{"compound": "LaAgAl2", "space_group": "R-3m, #166", "method": "DFT-r2SCAN", "free-carrier plasma frequency [eV]": 3.55, "√⟨v_F²⟩ [×10⁵ m/s]": 4.44, "ρ_0λ product [×10⁻¹⁶ Ω m²]": 18.5, "lowest plasma frequency ω_p [eV]": 3.02, "ħω_p (max) [eV]": 3.79, "product of bulk resistivity and mean free path (ρ_0λ) along the optimal axis [×10⁻¹⁶ Ω m²]": 16.8}
{"compound": "Co2AgZn3", "space_group": "Cmmm, #65", "method": "DFT-r2SCAN", "free-carrier plasma frequency [eV]": 6.02, "√⟨v_F²⟩ [×10⁵ m/s]": 8.63, "ρ_0λ product [×10⁻¹⁶ Ω m²]": 13.7, "lowest plasma frequency ω_p [eV]": 5.69, "ħω_p (max) [eV]": 6.46, "product of bulk resistivity and mean free path (ρ_0λ) along the optimal axis [×10⁻¹⁶ Ω m²]": 13.0}
{"compound": "Sr2InSnO6", "space_group": "P21/c", "method": "DFT-r2SCAN", "free-carrier plasma frequency [eV]": 1.19, "√⟨v_F²⟩ [×10⁵ m/s]": 1.05, "ρ_0λ product [×10⁻¹⁶ Ω m²]": 41.0, "lowest plasma frequency ω_p [eV]": 1.11, "ħω_p (max) [eV]": 1.31, "product of bulk resistivity and mean free path (ρ_0λ) along the optimal axis [×10⁻¹⁶ Ω m²]": 36.0}
{"compound": "Y3Au4Ge2", "space_group": "C2/m", "method": "DFT-r2SCAN", "free-carrier plasma frequency [eV]": 2.97, "√⟨v_F²⟩ [×10⁵ m/s]": 5.17, "ρ_0λ product [×10⁻¹⁶ Ω m²]": 32.3, "lowest plasma frequency ω_p [eV]": 2.48, "ħω_p (max) [eV]": 3.37, "product of bulk resistivity and mean free path (ρ_0λ) along the optimal axis [×10⁻¹⁶ Ω m²]": 26.1}
{"compound": "Ni3CuAl2", "space_group": "Cmmm, #65", "method": "DFT-r2SCAN", "free-carrier plasma frequency [eV]": 4.48, "√⟨v_F²⟩ [×10⁵ m/s]": 4.67, "ρ_0λ product [×10⁻¹⁶ Ω m²]": 12.3, "lowest plasma frequency ω_p [eV]": 3.31, "ħω_p (max) [eV]": 5.48, "product of bulk resistivity and mean free path (ρ_0λ) along the optimal axis [×10⁻¹⁶ Ω m²]": 8.30}
{"compound": "Sc5Zr5Ga6", "space_group": "Amm2, #38", "method": "DFT-r2SCAN", "free-carrier plasma frequency [eV]": 1.45, "√⟨v_F²⟩ [×10⁵ m/s]": 1.50, "ρ_0λ product [×10⁻¹⁶ Ω m²]": 38.3, "lowest plasma frequency ω_p [eV]": 1.30, "ħω_p (max) [eV]": 1.53, "product of bulk resistivity and mean free path (ρ_0λ) along the optimal axis [×10⁻¹⁶ Ω m²]": 35.5}
{"compound": "MgAg3", "space_group": "I4/mmm, #139", "method": "DFT-r2SCAN", "free-carrier plasma frequency [eV]": 8.82, "√⟨v_F²⟩ [×10⁵ m/s]": 13.9, "ρ_0λ product [×10⁻¹⁶ Ω m²]": 8.90, "lowest plasma frequency ω_p [eV]": 8.63, "ħω_p (max) [eV]": 9.19, "product of bulk resistivity and mean free path (ρ_0λ) along the optimal axis [×10⁻¹⁶ Ω m²]": 8.17}
{"compound": "TiCrCo", "space_group": "Imma", "method": "DFT-r2SCAN", "free-carrier plasma frequency [eV]": 3.42, "√⟨v_F²⟩ [×10⁵ m/s]": 2.75, "ρ_0λ product [×10⁻¹⁶ Ω m²]": 12.0, "lowest plasma frequency ω_p [eV]": 3.37, "ħω_p (max) [eV]": 3.50, "product of bulk resistivity and mean free path (ρ_0λ) along the optimal axis [×10⁻¹⁶ Ω m²]": 11.4}
{"compound": "MgIn", "space_group": "I4_1/amd, #141", "method": "DFT-r2SCAN", "free-carrier plasma frequency [eV]": 8.33, "√⟨v_F²⟩ [×10⁵ m/s]": 12.8, "ρ_0λ product [×10⁻¹⁶ Ω m²]": 9.43, "lowest plasma frequency ω_p [eV]": 8.03, "ħω_p (max) [eV]": 8.90, "product of bulk resistivity and mean free path (ρ_0λ) along the optimal axis [×10⁻¹⁶ Ω m²]": 8.67}
{"compound": "CaY2SnC", "space_group": "P4/mmm, #123", "method": "DFT-r2SCAN", "free-carrier plasma frequency [eV]": 1.58, "√⟨v_F²⟩ [×10⁵ m/s]": 5.23, "ρ_0λ product [×10⁻¹⁶ Ω m²]": 104, "lowest plasma frequency ω_p [eV]": 1.50, "ħω_p (max) [eV]": 1.72, "product of bulk resistivity and mean free path (ρ_0λ) along the optimal axis [×10⁻¹⁶ Ω m²]": 91.8}
{"compound": "YZr4N6", "space_group": "Cmcm, #63", "method": "DFT-r2SCAN", "free-carrier plasma frequency [eV]": 2.84, "√⟨v_F²⟩ [×10⁵ m/s]": 5.97, "ρ_0λ product [×10⁻¹⁶ Ω m²]": 39.9, "lowest plasma frequency ω_p [eV]": 1.49, "ħω_p (max) [eV]": 4.34, "product of bulk resistivity and mean free path (ρ_0λ) along the optimal axis [×10⁻¹⁶ Ω m²]": 18.3}
{"compound": "Hf4NbIr3", "space_group": "I4/mmm, #139", "method": "DFT-r2SCAN", "free-carrier plasma frequency [eV]": 3.14, "√⟨v_F²⟩ [×10⁵ m/s]": 3.96, "ρ_0λ product [×10⁻¹⁶ Ω m²]": 22.6, "lowest plasma frequency ω_p [eV]": 2.57, "ħω_p (max) [eV]": 3.39, "product of bulk resistivity and mean free path (ρ_0λ) along the optimal axis [×10⁻¹⁶ Ω m²]": 18.6}
{"compound": "Sc4Pt2Ga5", "space_group": "P2/m, #10", "method": "DFT-r2SCAN", "free-carrier plasma frequency [eV]": 3.92, "√⟨v_F²⟩ [×10⁵ m/s]": 4.68, "ρ_0λ product [×10⁻¹⁶ Ω m²]": 16.2, "lowest plasma frequency ω_p [eV]": 2.71, "ħω_p (max) [eV]": 5.21, "product of bulk resistivity and mean free path (ρ_0λ) along the optimal axis [×10⁻¹⁶ Ω m²]": 9.91}
{"compound": "CaMgAuZn", "space_group": "F-43m, #216", "method": "DFT-r2SCAN", "free-carrier plasma frequency [eV]": 6.99, "√⟨v_F²⟩ [×10⁵ m/s]": 8.97, "ρ_0λ product [×10⁻¹⁶ Ω m²]": 9.49}
{"compound": "NdSe2", "space_group": "P4/nmm, #129", "method": "DFT-r2SCAN", "free-carrier plasma frequency [eV]": 5.14, "√⟨v_F²⟩ [×10⁵ m/s]": 13.1, "ρ_0λ product [×10⁻¹⁶ Ω m²]": 24.5, "lowest plasma frequency ω_p [eV]": 0.29, "ħω_p (max) [eV]": 6.29, "product of bulk resistivity and mean free path (ρ_0λ) along the optimal axis [×10⁻¹⁶ Ω m²]": 16.4}
{"compound": "VCo5Ir6", "space_group": "Immm", "method": "DFT-r2SCAN", "free-carrier plasma frequency [eV]": 3.42, "√⟨v_F²⟩ [×10⁵ m/s]": 2.72, "ρ_0λ product [×10⁻¹⁶ Ω m²]": 12.6, "lowest plasma frequency ω_p [eV]": 2.59, "ħω_p (max) [eV]": 4.11, "product of bulk resistivity and mean free path (ρ_0λ) along the optimal axis [×10⁻¹⁶ Ω m²]": 9.05}
{"compound": "CaRh2Al3", "space_group": "Cmcm, #63", "method": "DFT-r2SCAN", "free-carrier plasma frequency [eV]": 3.67, "√⟨v_F²⟩ [×10⁵ m/s]": 5.02, "ρ_0λ product [×10⁻¹⁶ Ω m²]": 19.9, "lowest plasma frequency ω_p [eV]": 3.15, "ħω_p (max) [eV]": 4.05, "product of bulk resistivity and mean free path (ρ_0λ) along the optimal axis [×10⁻¹⁶ Ω m²]": 16.3}
{"compound": "ErPtAs", "space_group": "P6_3/mmc, #194", "method": "DFT-r2SCAN", "free-carrier plasma frequency [eV]": 3.18, "√⟨v_F²⟩ [×10⁵ m/s]": 6.04, "ρ_0λ product [×10⁻¹⁶ Ω m²]": 30.8, "lowest plasma frequency ω_p [eV]": 2.72, "ħω_p (max) [eV]": 3.94, "product of bulk resistivity and mean free path (ρ_0λ) along the optimal axis [×10⁻¹⁶ Ω m²]": 18.5}
{"compound": "ScMg3Pt3", "space_group": "Cmmm, #65", "method": "DFT-r2SCAN", "free-carrier plasma frequency [eV]": 4.45, "√⟨v_F²⟩ [×10⁵ m/s]": 6.35, "ρ_0λ product [×10⁻¹⁶ Ω m²]": 16.9, "lowest plasma frequency ω_p [eV]": 3.31, "ħω_p (max) [eV]": 5.19, "product of bulk resistivity and mean free path (ρ_0λ) along the optimal axis [×10⁻¹⁶ Ω m²]": 13.0}
{"compound": "MnFe5", "space_group": "Cmmm, #65", "method": "DFT-r2SCAN", "free-carrier plasma frequency [eV]": 5.67, "√⟨v_F²⟩ [×10⁵ m/s]": 4.44, "ρ_0λ product [×10⁻¹⁶ Ω m²]": 8.43, "lowest plasma frequency ω_p [eV]": 5.34, "ħω_p (max) [eV]": 6.11, "product of bulk resistivity and mean free path (ρ_0λ) along the optimal axis [×10⁻¹⁶ Ω m²]": 6.49}
{"compound": "Ce2NpN4", "space_group": "Pbam", "method": "DFT-r2SCAN", "free-carrier plasma frequency [eV]": 0.65, "√⟨v_F²⟩ [×10⁵ m/s]": 0.78, "ρ_0λ product [×10⁻¹⁶ Ω m²]": 108, "lowest plasma frequency ω_p [eV]": 0.60, "ħω_p (max) [eV]": 0.70, "product of bulk resistivity and mean free path (ρ_0λ) along the optimal axis [×10⁻¹⁶ Ω m²]": 77.5}
{"compound": "Ca4SiP", "space_group": "P4/mmm, #123", "method": "DFT-r2SCAN", "free-carrier plasma frequency [eV]": 2.63, "√⟨v_F²⟩ [×10⁵ m/s]": 4.21, "ρ_0λ product [×10⁻¹⁶ Ω m²]": 30.5, "lowest plasma frequency ω_p [eV]": 2.51, "ħω_p (max) [eV]": 2.85, "product of bulk resistivity and mean free path (ρ_0λ) along the optimal axis [×10⁻¹⁶ Ω m²]": 26.2}
{"compound": "LaNi9Ge2", "space_group": "I4_1/amd, #141", "method": "DFT-r2SCAN", "free-carrier plasma frequency [eV]": 2.56, "√⟨v_F²⟩ [×10⁵ m/s]": 2.40, "ρ_0λ product [×10⁻¹⁶ Ω m²]": 20.1, "lowest plasma frequency ω_p [eV]": 2.05, "ħω_p (max) [eV]": 3.36, "product of bulk resistivity and mean free path (ρ_0λ) along the optimal axis [×10⁻¹⁶ Ω m²]": 12.9}
{"compound": "FeCo2", "space_group": "P2/m, #10", "method": "DFT-r2SCAN", "free-carrier plasma frequency [eV]": 7.12, "√⟨v_F²⟩ [×10⁵ m/s]": 5.59, "ρ_0λ product [×10⁻¹⁶ Ω m²]": 7.49, "lowest plasma frequency ω_p [eV]": 6.93, "ħω_p (max) [eV]": 7.42, "product of bulk resistivity and mean free path (ρ_0λ) along the optimal axis [×10⁻¹⁶ Ω m²]": 6.56}
{"compound": "Y2PtAl3", "space_group": "P6_3/mmc, #194", "method": "DFT-r2SCAN", "free-carrier plasma frequency [eV]": 3.48, "√⟨v_F²⟩ [×10⁵ m/s]": 3.39, "ρ_0λ product [×10⁻¹⁶ Ω m²]": 14.9, "lowest plasma frequency ω_p [eV]": 2.83, "ħω_p (max) [eV]": 4.51, "product of bulk resistivity and mean free path (ρ_0λ) along the optimal axis [×10⁻¹⁶ Ω m²]": 9.20}
{"compound": "La2Co3NiP4", "space_group": "P-4m2, #115", "method": "DFT-r2SCAN", "free-carrier plasma frequency [eV]": 3.63, "√⟨v_F²⟩ [×10⁵ m/s]": 4.37, "ρ_0λ product [×10⁻¹⁶ Ω m²]": 17.0, "lowest plasma frequency ω_p [eV]": 1.45, "ħω_p (max) [eV]": 4.33, "product of bulk resistivity and mean free path (ρ_0λ) along the optimal axis [×10⁻¹⁶ Ω m²]": 12.0}
{"compound": "LaPt", "space_group": "Pnma, #62", "method": "DFT-r2SCAN", "free-carrier plasma frequency [eV]": 3.58, "√⟨v_F²⟩ [×10⁵ m/s]": 4.71, "ρ_0λ product [×10⁻¹⁶ Ω m²]": 18.8, "lowest plasma frequency ω_p [eV]": 2.99, "ħω_p (max) [eV]": 4.03, "product of bulk resistivity and mean free path (ρ_0λ) along the optimal axis [×10⁻¹⁶ Ω m²]": 14.5}
{"compound": "AuPb3", "space_group": "I-42m, #121", "method": "DFT-r2SCAN", "free-carrier plasma frequency [eV]": 3.88, "√⟨v_F²⟩ [×10⁵ m/s]": 5.93, "ρ_0λ product [×10⁻¹⁶ Ω m²]": 20.9, "lowest plasma frequency ω_p [eV]": 3.38, "ħω_p (max) [eV]": 4.71, "product of bulk resistivity and mean free path (ρ_0λ) along the optimal axis [×10⁻¹⁶ Ω m²]": 15.2}
{"compound": "Pt5Ge2", "space_group": "C2/c, #15", "method": "DFT-r2SCAN", "free-carrier plasma frequency [eV]": 3.30, "√⟨v_F²⟩ [×10⁵ m/s]": 3.82, "ρ_0λ product [×10⁻¹⁶ Ω m²]": 18.9, "lowest plasma frequency ω_p [eV]": 2.81, "ħω_p (max) [eV]": 3.90, "product of bulk resistivity and mean free path (ρ_0λ) along the optimal axis [×10⁻¹⁶ Ω m²]": 14.0}
{"compound": "LaNiZnN", "space_group": "P4/nmm", "method": "DFT-r2SCAN", "free-carrier plasma frequency [eV]": 3.54, "√⟨v_F²⟩ [×10⁵ m/s]": 6.24, "ρ_0λ product [×10⁻¹⁶ Ω m²]": 25.2, "lowest plasma frequency ω_p [eV]": 2.21, "ħω_p (max) [eV]": 4.05, "product of bulk resistivity and mean free path (ρ_0λ) along the optimal axis [×10⁻¹⁶ Ω m²]": 19.5}
{"compound": "Ru5Pt7", "space_group": "Cm, #8", "method": "DFT-r2SCAN", "free-carrier plasma frequency [eV]": 4.46, "√⟨v_F²⟩ [×10⁵ m/s]": 3.51, "ρ_0λ product [×10⁻¹⁶ Ω m²]": 9.50, "lowest plasma frequency ω_p [eV]": 3.86, "ħω_p (max) [eV]": 4.95, "product of bulk resistivity and mean free path (ρ_0λ) along the optimal axis [×10⁻¹⁶ Ω m²]": 7.72}
{"compound": "NiPdPtSn", "space_group": "P4/nmm", "method": "DFT-r2SCAN", "free-carrier plasma frequency [eV]": 4.93, "√⟨v_F²⟩ [×10⁵ m/s]": 5.47, "ρ_0λ product [×10⁻¹⁶ Ω m²]": 12.0, "lowest plasma frequency ω_p [eV]": 4.45, "ħω_p (max) [eV]": 5.77, "product of bulk resistivity and mean free path (ρ_0λ) along the optimal axis [×10⁻¹⁶ Ω m²]": 9.32}